Q: What does DFT-PBEsol give for CaAuSi (Pmma, orthorhombic) (remark: without LO-TO splitting)?
A: The highest Γ-point phonon frequency is 445 cm⁻¹.

Task: estimate the DFT (r2SCAN) result for AgCuHgSnS₄ (I4̄, tetragonal) (+1.5% (100) biaxial strain, out-of-plane dimension fixed).
Answer: lowest q = 0 optical phonon frequency ν_opt (minus sign if imaginary) 34.94 cm⁻¹

Q: What does DFT-PBEsol give for LaScAuSi₂ (I4̄m2, tetragonal)?
A: The near-Fermi-level density of states (DOS, window half-width ≈ 0.2 eV) is 0.530 states/eV per atom, the VRH shear modulus G is 53.19 GPa, the E_Hill is 135.8 GPa, the elastic stiffness c11 is 176.0 GPa, the elastic stiffness c12 is 66.43 GPa and the elastic stiffness c13 is 68.31 GPa.

Task: estimate the DFT (r2SCAN) result for CrRh₃ (Pm3̄m, cubic).
Answer: ΔH_f -0.15 eV per atom

Task: estimate the DFT (r2SCAN) result for Ta2Cu3IrAl2 (P4mm) (on the lattice of Ta2Ru3IrAl2).
Answer: near-Fermi-level density of states (DOS, window half-width ≈ 0.2 eV) 0.576 states/eV per atom

Q: What does hybrid DFT (HSE06) give for Al₂PAs (P3m1, trigonal) (biaxially strained by -2.4% in the (0001) plane)?
A: The cell volume per atom is 20.8 Å^3/atom.

Task: estimate the sX-LDA result for CdSiBi2 (I-42d).
Answer: calculated E_g 0.00 eV

Q: What does rVV10 give for LiS₈ (C2/m, monoclinic)?
A: The near-Fermi-level density of states (DOS, window half-width ≈ 0.2 eV) is 0.281 states/eV per atom.

Task: estimate the PET-OMat-S (machine-learned potential) result for In3Al2P4Sb (Imm2).
Answer: Debye temperature from elastic wave velocities 308.3 K

Q: What does optB86b-vdW give for AuAg2In (I4/mmm)?
A: The near-Fermi-level density of states (DOS, window half-width ≈ 0.2 eV) is 0.308 states/eV per atom and the average Fermi velocity is 11.38 10⁵ m/s.

Task: estimate the DFT (r2SCAN) result for NbRh₂Al (P4/mmm, tetragonal).
Answer: density ρ 9.364 g/cc, average distance from each atom to its closest neighbor 2.625 Å, cell parameter a 2.884 Å, lattice constant c 6.946 Å and mean distance between the niobium site and the 12 closest atoms 2.824 Å

Task: estimate the M08-HX result for Ga₄Te₃Se (P3m1, trigonal) (at 4.5 GPa).
Answer: calculated E_g 2.63 eV

As measured, InN (F-43m) has a band gap of 0.61 eV (zincblende, direct).
Q: What does r2SCANh give for zinc-blende indium nitride?
A: The calculated E_g is 0.42 eV.

Q: What does DFT (r2SCAN) give for MgZn₂S₂Te (P3m1, trigonal)?
A: The m_e* is 0.20 m_e.

Task: estimate the hybrid DFT (HSE06) result for CsInBiH (P3m1, trigonal).
Answer: m_e* 0.04 m_e

Q: What does r2SCAN+rVV10 give for HfPtPdAu (I4̄m2, tetragonal)?
A: The cell volume per atom is 16.4 Å^3/atom.

Task: estimate the hybrid DFT (HSE06) result for MgCdAs₄ (F222, orthorhombic).
Answer: calculated E_g 1.56 eV

Q: What does PET-OMat-S (machine-learned potential) give for TaRh2Ga (I4/mmm)?
A: The elastic stiffness c44 is 74.59 GPa, the Hill-averaged Poisson ratio is 0.376, the longitudinal wave speed c_L in a polycrystal is 4.777 km/s, the v_t (polycrystal) is 2.127 km/s and the Debye temperature from elastic wave velocities is 289.5 K.

Q: What does DFT-PBEsol give for V₃Mo (Cmcm, orthorhombic)?
A: The Debye temperature from elastic wave velocities is 349.7 K.

Task: estimate the DFT-PBEsol result for Mg₂AgAlTe₄ (I4̄2m, tetragonal).
Answer: m_e* 0.14 m_e

Task: estimate the DFT-PBEsol result for ZrInAl2 (I-4m2).
Answer: near-Fermi-level density of states (DOS, window half-width ≈ 0.2 eV) 0.328 states/eV per atom, average Fermi velocity 6.273 10⁵ m/s, VRH shear modulus G 75.82 GPa, E_Hill 182.1 GPa, elastic stiffness c11 177.9 GPa and elastic stiffness c12 86.29 GPa

Task: estimate the SevenNet-0 (machine-learned potential) result for Li₂HgGeTe₄ (I4̄2m, tetragonal).
Answer: lowest q = 0 optical phonon frequency ν_opt (minus sign if imaginary) 31.56 cm⁻¹

Q: What does DFT-PBEsol give for LiMg₃Sc₄Pt₄ (P1̄, triclinic)?
A: The longitudinal wave speed c_L in a polycrystal is 4.349 km/s, the v_t (polycrystal) is 2.136 km/s and the Debye temperature from elastic wave velocities is 273.1 K.

Q: What does r2SCAN+D3(BJ) give for Ca₂GeSiN₄ (I4̄, tetragonal)?
A: The m_e* is 0.37 m_e.